Calculations on gaseous MoCp(CO)2(NO)⁺ (doublet, cation of: dicarbonyl(cyclopentadienyl)(nitrosyl)molybdenum) with ωB97X-D3(BJ) yield a zero-point vibrational energy of 3.001 eV.

With RPBE//rev-vdW-DF2, we obtain for MoO2(CH3)Cl* dissociation into MoO2Cl* and CH3* on Mo(321) (remark: this method puts whole depositions too far uphill) an energy of reaction with all species adsorbed separately of -0.79 eV.

With DFT (r2SCAN), we obtain for an O atom (bonded to 1 In, 1 Ga and 2 Zn; 3.46 Å from the defect) at interstitial H (charge +1; as a hydroxyl; nearest metals Ga at 2.3 Å, Zn at 2.5 Å, Zn at 2.7 Å, In at 2.8 Å and In at 3.5 Å) in a-InGaZnO4 obtained at a quenching rate of 270 K ps⁻¹ (remark: such values missed their lab check; a learned potential made the glass; includes a lasting rearrangement of the glass) a ¹⁷O quadrupole coupling C_Q (eQV_zz/h) of 2.43 MHz and an electric-field-gradient (EFG) asymmetry η of 0.48.

Calculations on an inhibitor layer of methanesulfonic acid (bound by MeSO3H → CH3SO3* + ½ H2) on bare TiN(100) (1.78 nm² cell) with RPBE//r²SCAN+rVV10 (remark: r2SCAN+rVV10 missed its lab check on layers' densities and losses; its electronic state is in doubt) yield a reaction energy per molecule for raising the grafting density from 0 to 0.6 nm⁻² of -1.79 eV, a reaction energy per molecule for raising the grafting density from 0.6 to 1.1 nm⁻² of -1.85 eV, a reaction energy per molecule for raising the grafting density from 1.1 to 1.7 nm⁻² of -1.76 eV and a reaction energy per molecule for raising the grafting density from 5.6 to 6.2 nm⁻² of 4.66 eV.

With HSE06 ΔSCF on r²SCAN+rVV10 geometries, we obtain for a C atom (in C2H9N2Si; bonded to 3 H and Si; one of 2 alike) of the adsorbed product of the step O-SiMe2(NMe2)* + N2H4 → O-SiMe2(NHNH2)* + HNMe2 (earlier: SiMe2(NMe2)2 binds at O-H and loses NMe2 as HNMe2) on α-cristobalite SiO2(101) surface with 4.9 single silanol groups per nm² (adsorption density 0.61 nm⁻²) (remark: its lab check passed, but had no case like this; the product may have lower forms) a BE(C 1s) relative to E_vac of the surface prior to adsorption (single-line experimental calibration) of 290.10 eV.

With r²SCAN+rVV10, we obtain for the reaction Si-O + H2 → Si-H + H-O of one molecule with one Si-O bond in a-HfSiO4 (in the reactant complex for cleavage of one typical Si–O bond (length 1.61 Å, Si–O–Si angle 136°, Si center bound to 4 O, departing O to 2 Si)) (remark: a learned potential made the glass) a Si–O distance for the scissile bond (attacked to departing atom) of 1.61 Å, a Si···H separation of the attacked centre and the guest molecule's attacking atom of 3.32 Å, an attacking hydrogen–transferred hydrogen separation of 0.74 Å and an internuclear distance r from the migrating H to the leaving-group O of 2.60 Å.

With DFT (r2SCAN), we obtain for Ni-terminated δ-Ni2Si(100) with a flat, clean surface (terminated with the top layer 0.19 Å above the next ((Si)) layer, (1×1) surface cell) (remark: not checked against measurements) a share of reflected electrons that change band of 0.36.

With RPBE//rev-vdW-DF2, we obtain for the reaction Al(C2H5)3I* + ScI2* → Al(C2H5)2I* + Sc(C2H5)I2* on Al/Sc-terminated Al3Sc(111) (remark: the saddle is only one stage's, and another may be higher; DFT didn't follow the whole path) an E_act vs. separately adsorbed reactants of 0.43 eV.

With r²SCAN+rVV10//rev-vdW-DF2, we obtain for the SiH2Cl adsorbate on the Si termination of hexagonal MoSi2(10-11) (remark: the same calculation in rev-vdW-DF2 missed its lab check; a pose with a barely broken bond is lower; some starts fell apart, so it may be short-lived) a formation energy relative to SiH4(g), HCl(g) and H2(g) of -1.61 eV.

With r²SCAN+rVV10, we obtain for a C atom (in a molecule with no bond to the surface; bonded to 3 H and O) of intact adsorbed MeOH on hydroxylated α-Al2O3(0001) surface with 15.3 bridging OH groups per nm² (adsorption density 0.73 nm⁻²) a shortest C-H bond distance of 1.09 Å, a longest C-H bond distance of 1.10 Å, a bonded C–O distance of 1.42 Å and a height h above the top non-H atom of the adsorbate-free slab of 3.1 Å.

Calculations on HfCl4 adsorbate on dimerized Si0.5Ge0.5(100), 2×1 reconstruction, every dimer atom carrying exactly one Cl (molecularly adsorbed at 0.82 per nm²) with RPA+rSE@PBEsol//r²SCAN+rVV10 (remark: not checked against measurements; one random arrangement of the alloy) yield a ΔE_ads (negative means binding) of -0.38 eV.

Calculations on the surface step CHCHC(O)CHCC* + O* → CCHC(O)CHCC* + OH* on the (211) face of rhodium with rev-vdW-DF2 (remark: not checked against measurements) yield an energy of reaction with all species adsorbed separately of -0.37 eV.